{"formula": "PtPd3P", "sg": "C2/m", "case": "+1% biaxial strain in the (001) plane", "xc": "PET-MAD-S 1.6 (machine-learned potential)", "volume [Å³ per atom]": 15.4}